Computed values

Task: estimate the CCSD(T)//ωB97X-D3(BJ) result for the gas-phase dissociative electron attachment e⁻ + CFCl2I → CFCl2⁻ + I (remark: not checked against measurements).
Answer: thermochemical onset at 0 K -0.23 eV

Q: What does CCSD(T)//ωB97X-D3(BJ) give for the gas-phase dissociative ionization e⁻ + HCOOMe → CH3OCO⁺ + H + 2 e⁻ (parent molecule: methyl formate)?
A: The thermochemical onset at 0 K is 11.59 eV.

Q: What does r2SCAN give for a regular Si atom (as a self-trapping site) near the interface of HfO2/SiO2 on Si(001) (0.9 Å into the amorphous SiO2 from interface 3, the second interface of SiO2 with HfO2, at a site bonded to 4 O, Fermi level at the VBM of Si) (remark: one site in one model; not checked against measurements)?
A: The relative formation energy at q = 0, referenced to the neutral site as built is 0.00 eV.

Task: estimate the rev-vdW-DF2 result for Si in place of one Ru atom 3.9 Å below the stepped Ru(10-15) surface (remark: this method missed its lab check on pure metals).
Answer: formation energy of substitutional Si on the Ru site (referenced to the elemental solids) -0.39 eV

Q: What does r²SCAN+rVV10 give for the reaction Si-N + HF → Si-F + H-N of one molecule with one Si-N bond in vitreous Si$_{4}$O$_{5}$N$_{2}$ (in the product structure for one 1.62 Å bond of the attacked SiN4 unit, selected for low transition-state energy, the leaving N bridging 2 Si at an angle of 142°) (remark: a learned potential made the glass; the attacked bond doesn't fully break)?
A: The r(Si_attacked–N_leaving) is 1.82 Å, the distance of the molecule's fluorine atom from the attacked silicon atom is 1.64 Å, the distance between the attacking molecule's fluorine and the transferring hydrogen is 3.35 Å and the N(leaving)–H(transferred) distance is 1.02 Å.

Task: estimate the r2SCAN result for monoclinic (P21/c) Hf0.5Zr0.5O2 with Gd on 6.25% of the cation sites, Ga on 6.25% of the cation sites and compensating vacancies on 3.12% of the O sites (stress-free, one quasi-random Hf14Zr14Gd2Ga2O62 cell) (remark: not checked against measurements).
Answer: shortest axis of the pseudocubic unit cell 5.154 Å, intermediate pseudocubic lattice constant 5.190 Å and longest pseudocubic lattice parameter 5.323 Å

Task: estimate the a collision-limit estimate on r²SCAN-D4//PBE0-D3(BJ) with Lindemann falloff result for the gas-phase reaction AlCpI2 → AlI2 + Cp (remark: not checked against measurements).
Answer: log₁₀ k$_{ub}$ (s⁻¹), upper bound at T = 300 °C and p(N$_{2}$) = 100 Pa -7.7

Task: estimate the DD-r²SCAN result for a substitutional Si impurity at the N site (SiN) in wurtzite GaN [No. 186] (net magnetization 1 μB (q = +4), 0 μB (q = +3), metastable geometry for q = +4) (remark: it has rearranged away from the named sites; one charge is never the lowest (negative U); the same atoms are lower as another defect; an unsure charge correction; from an extrapolated curve; such barriers missed their lab check, and real ones can be far lower).
Answer: classical barrier for electron capture at charge state +4 (configuration-coordinate diagram) 1.84 eV

Q: What does PBE0-D3(BJ)//ωB97X-D3(BJ) give for gaseous SOCl (name: chlorooxosulfur) (remark: this method's mean absolute error is over its lab check's limit; a ground state's spin is unsure)?
A: The electron affinity (adiabatic) is 1.74 eV.

Q: What does r²SCAN-D4//rev-vdW-DF2 give for solid Mg(C5H5)2 (molecular crystal, space group P21/c, 2 formula units per primitive cell, hypothetical packing copied from the Fe analogue) (remark: the same calculation in rev-vdW-DF2 missed its lab check on differences between like compounds; melting and decomposition are ignored; this method overstates metal-organics' vapor pressures, on average over tenfold; a very soft mode may overstate the entropy and pressure)?
A: The decimal logarithm of the saturated vapour pressure in Pa at 0 °C is 1.1, the decimal logarithm of the saturated vapour pressure in Pa at 25 °C is 2.2, the decimal logarithm of the saturated vapour pressure in Pa at 50 °C is 3.1, the decimal logarithm of the saturated vapour pressure in Pa at 100 °C is 4.6 and the equilibrium sublimation temperature at p = 1 Torr is 296 K.

Q: What does HSE06 ΔSCF on r²SCAN geometries give for an In atom (neighbours O at 2.12, 2.18, 2.19, 2.28 and 2.50 Å; H at 1.83 Å; nearest metal Ga at 2.92 Å; 1.83 Å from the defect) at interstitial H (charge -1; as H on metal; nearest metals In at 1.8 Å, Zn at 2.0 Å, Zn at 2.4 Å, Zn at 2.5 Å and In at 3.2 Å) in amorphous InGaZnO4 of low density (5.24 g/cm³) (remark: not checked against measurements; a learned potential made the glass; usually not the lowest form at this charge; without the cell's charged background, about 0.2 eV higher per unit of positive charge)?
A: The In 3d binding energy relative to the average for indium in the defect-free film is -0.32 eV.

Q: What does rev-vdW-DF2 give for Ta(NH$_{3}$)F$_{5}$* on the N-terminated ε-TaN(10$\bar{1}$1) surface (remark: some starts fell apart, so it may be short-lived)?
A: The total net Bader charge summed over the adsorbate atoms is -0.83 e, the adsorption-induced work function change at a coverage of one adsorbate per 1.12 nm² is 0.17 eV and the highest harmonic wavenumber of the adsorbate is 3461 1/cm.

Q: What does HSE06-D3(BJ)//r²SCAN+rVV10 give for the etch step (*Si)2CCl2 + HCl(g) → (*Si)CHCl2 + *SiCl (HCl breaking the C-Si back bond; once the site has reacted with 1 Cl2; C in place of the reacting Si atom) on (2×1)-reconstructed Si(100) surface with each dimer atom capped by a single Cl (simulation cell of 1.18 nm²) (remark: r2SCAN+rVV10 missed its lab check on barriers; a lower path may exist; includes the strain of a crowded layer)?
A: The activation barrier relative to the adsorbed reactants is 2.29 eV, the energy of the transition state with respect to the infinitely separated reactants is 2.12 eV, the reverse activation energy is 2.80 eV and the overall activation energy (maximum energy increase from any state to any subsequent state) is 2.29 eV.

Task: estimate the LAK on r²SCAN geometries result for an In atom (with a share of the trapped electrons; neighbours O at 2.14, 2.17, 2.19 and 2.46 Å; nearest metal Zn at 2.54 Å; 1.52 Å from the defect) at an O vacancy (charge 0; the missing O was bonded to 1 In and 3 Zn; nearest metals In at 1.5 Å, Zn at 1.5 Å, Zn at 2.4 Å, Zn at 2.9 Å and In at 3.5 Å) in amorphous oxide with a metal composition of In:Ga:Zn = 5:1:6 (remark: such values missed their lab check, which had only other elements; a learned potential made the glass; it may ionize in a larger cell).
Answer: ¹¹⁵In quadrupolar coupling constant C_Q -182 MHz and quadrupolar asymmetry parameter η$_{Q}$ 0.56

Task: estimate the r²SCAN ΔSCF on r²SCAN+rVV10 geometries result for a surface Si atom (bonded to 3 N, and to C of the adsorbate; 0.5 Å above the adsorbate-free surface's top heavy atom) beside reacted AlMe2Cl (split into CH3Al (on N), CH3 (on Si) and Cl (on Si)) on bare β-Si3N4(10-10) (coverage 0.76 per nm²) (remark: its lab check passed, but had no case like this; other products may be lower).
Answer: Si 2p3/2 XPS peak position on a binding-energy scale zeroed at the adsorbate-free surface's vacuum level and calibrated with one measured line 107.52 eV, Si 2p3/2 chemical shift referenced to the substrate's own Si 2p3/2 line 0.13 eV, initial-state part of BE(Si 2p3/2) − BE(substrate Si 2p3/2) -0.05 eV and screening component of the substrate-referenced silicon 2p3/2 binding-energy shift 0.18 eV

Q: What does HSE06-D3(BJ)//r²SCAN+rVV10 give for the reaction [C2H3O2]* + Ru(EtCp)2 → EtCp* + [C2H3O2]Ru(EtCp) (Ru(EtCp)2 = bis(ethylcyclopentadienyl)ruthenium) at a full inhibitor layer of acetic acid (bound by AcOH + OH* → C2H3O2* + H2O; 3.4 per nm²), less one molecule per cell, on amorphous SiO$_{2}$ surface with an OH density of 4.1 nm⁻² (A = 1.45 nm² per cell) (remark: not checked against measurements; from a constrained structure, not a true saddle; one patch of a glass that a learned potential made; the slab has a lower form)?
A: The energy of the transition state with respect to the separated reactants is 2.48 eV and the activation energy from the adsorbed state is 3.33 eV.

Task: estimate the rev-vdW-DF2 with spin-orbit coupling result for trilayer WSe$_{2}$–MoSe$_{2}$–WSe$_{2}$ stacked AbA–BcB–CaC from the bottom up (sites labeled bottom to top, uppercase for anions and lowercase for cations, strained to the same lattice parameter) (remark: not checked against measurements).
Answer: E$_{v}$(K) vs. top-surface vacuum level -5.085 eV, layer 1 contribution to the VBM (layers counted from the bottom) 0.00 %, layer 2 contribution to the VBM (layers counted from the bottom) 1 %, layer 3 contribution to the VBM (layers counted from the bottom) 99 %, E$_{CBM}$ at wave vector 0.56 × ΓK w.r.t. the vacuum above the top surface -4.194 eV and contribution of layer 1 from the bottom to the conduction band minimum 30 %

Task: estimate the PBE0-D3(BJ)//ωB97X-D3(BJ) result for the gas-phase dissociative electron attachment e⁻ + ZnMe2(NCMe) → ZnMe(NCMe)⁻ (as loosely held pieces) + CH3 (NCMe: acetonitrile) (remark: not checked against measurements).
Answer: thermochemical onset at 0 K 2.00 eV

Q: What does rev-vdW-DF2 give for hydrogen transfer from adsorbed CH$_{3}$OH to the Si-terminated (10$\bar{1}$1) surface of hexagonal MoSi$_{2}$ to form adsorbed CH$_{3}$O (remark: this method missed its lab check)?
A: The intrinsic activation energy of the surface step, from the adsorbed reactant is 0.37 eV and the transition-state level on the energy profile, with the gas-phase reactant as zero is -0.26 eV.

Task: estimate the transition-state theory with Eckart tunneling on PBE0-D3(BJ)//ωB97X-D3(BJ) result for the silylation channel of the gas-phase MoO$_{2}$Br$_{2}$ + SiHCl$_{3}$ reaction leading to MoO$_{2}$(SiCl$_{3}$)Br + HBr (remark: not checked against measurements).
Answer: log10 k$_{HPL}$ at 100 °C (k in cm³/molecule/s) -36.3, log10 k$_{HPL}$ at 200 °C (k in cm³/molecule/s) -31.7, log10 k$_{HPL}$ at 300 °C (k in cm³/molecule/s) -28.6 and log10 k$_{HPL}$ at 400 °C (k in cm³/molecule/s) -26.5

Task: estimate the r2SCAN result for O vacancy in amorphous In–Ga–O with a cation ratio In:Ga of 2:1 (S7 (180-atom structural model)) (remark: a learned potential made the glass; not checked against measurements; corrected for the glass's own relaxation).
Answer: long-range migration barrier from the lowest-energy site, charge state +2 1.24 eV

Task: estimate the r²SCAN+rVV10 result for the 8-formula-unit CaTiO$_{3}$ perovskite supercell with 4 Hf substituted for Ti (single quasirandom supercell with P1 symmetry at zero stress) (remark: not checked against measurements).
Answer: effective coordination number (ECoN) of Ti 5.5, maximum Ti displacement from the ideal position 0.14 Å, average distance from Hf to its bonded neighbors 2.063 Å, smallest nearest-neighbor distance around Hf 2.037 Å, effective coordination number (ECoN) of Hf 6 and maximum Hf displacement from the ideal position 0.02 Å

Q: What does ωB97M-V//ωB97X-D3(BJ) give for the breakup of the free PI⁺ molecular ion into atomic phosphorus and I⁺ (remark: not checked against measurements)?
A: The ΔE$_{diss}$(0 K) is 3.88 eV.

Task: estimate the transition-state theory on ωB97M(2)//PBE0-D3(BJ) with Lindemann falloff result for the gas-phase reaction tmeda → CH3N(CH3)CHCH2 + HN(CH3)2 (tmeda: tetramethylethylenediamine) (remark: the same calculation in ωB97M-V missed its lab check on main-group rates).
Answer: lg(k/s⁻¹) at 300 °C in 100 Pa of N$_{2}$ -10.2

Q: What does LAK on r²SCAN geometries give for a Ga atom (neighbours O at 1.82, 1.84, 1.88 and 1.89 Å; nearest metal Zn at 3.05 Å; 2.28 Å from the defect) at interstitial H (charge +1; as a hydroxyl; nearest metals Ga at 2.3 Å, Zn at 2.6 Å, Ga at 2.7 Å, Zn at 2.9 Å and Zn at 3.1 Å) in amorphous GaZnO_x (Ga/Zn = 1/5) (remark: such values missed their lab check; a learned potential made the glass)?
A: The gallium-71 quadrupolar coupling C_Q is 17.8 MHz and the quadrupolar asymmetry parameter η$_{Q}$ is 0.43.

Task: estimate the RPBE//rev-vdW-DF2 result for the surface reaction HCO_ads → CO_ads + H_ads on CoAl(110), Al/Co termination (remark: the saddle is mainly another motion than the bond's breaking).
Answer: intrinsic activation energy of the surface step, from the adsorbed reactant 0.56 eV

Task: estimate the r²SCAN+rVV10 on r²SCAN geometries result for the recoil ejection of NH2 from the surface of aminated monoclinic HfO2(001), with 3.8 bridging NH2 and 3.8 bridging OH per nm² (kick along the outward normal to the group NH2 as a whole, which has 2 N-Hf bonds to the surface and whose N lies 0.82 Å below the highest atom, 1.06 nm² cell at 0 K) (remark: not checked against measurements).
Answer: energy required to fully detach neutral NH$_{2}$ without re-optimisation of either fragment 5.16 eV

Q: What does HSE06 on r²SCAN geometries give for an O atom (bonded to 2 In, 1 Ga and 1 Zn; 3.56 Å from the defect) at interstitial H (charge -1; as H on metal; nearest metals Zn at 1.5 Å, Ga at 2.1 Å, In at 3.3 Å, Zn at 3.4 Å and Ga at 3.5 Å) in amorphous In-Ga-Zn oxide (In:Ga:Zn = 1:2:1) (remark: such values missed their lab check; a learned potential made the glass; usually not the lowest form at this charge; includes a lasting rearrangement of the glass; the sign means little, as η is near 1)?
A: The electric quadrupole coupling constant C_Q of the O-17 nucleus is 3.23 MHz.

Task: estimate the optB88-vdW//rev-vdW-DF2 result for the elementary step CH$_{2}$CH(CH$_{2}$)O* + * → CH$_{2}$CH(CH)O* + H* on Rh(211) (remark: not checked against measurements).
Answer: reaction energy E$_{rxn}$, non-interacting separate adsorbates -0.31 eV

Task: estimate the RPBE//r²SCAN+rVV10 result for the reaction Mg(C5H5)2(g) → MgC5H5* + C5H5* (dissociative adsorption; MgC5H5 goes to the As atom and C5H5 to the Al atom) at two bonded surface atoms (bare Al and bare As) on clean AlAs (110) (A = 1.36 nm² per surface cell) (remark: not checked against measurements).
Answer: E$_{ads}$ of the unreacted molecule (negative = bound) 0.09 eV and reaction energy at the most stable site found, from separated reactants to product 0.38 eV

Q: What does LAK on r²SCAN geometries give for a Zn atom (bonded to 4 O; 2.72 Å from the defect) at interstitial H (charge -1; as H on metal; nearest metals Ga at 1.7 Å, In at 1.9 Å, Zn at 2.7 Å, In at 3.1 Å and Zn at 3.2 Å) in amorphous oxide with a metal composition of In:Ga:Zn = 1:1:2 (remark: such values missed their lab check; a learned potential made the glass; usually not the lowest form at this charge)?
A: The zinc-67 quadrupolar coupling C_Q is 19.5 MHz.

Q: What does r2SCAN give for polar o-Hf$_{0.5}$Zr$_{0.5}$O$_{2}$ with 6.25% of the cations replaced by Y and 1.56% of the O sites left vacant as compensation ((001) thin film under +1% biaxial strain, one quasirandom Hf$_{15}$Zr$_{15}$Y$_{2}$O$_{63}$ supercell) (remark: not checked against measurements)?
A: The a lattice parameter is 5.331 Å, the b-axis lattice parameter is 5.117 Å and the cell parameter c is 5.077 Å.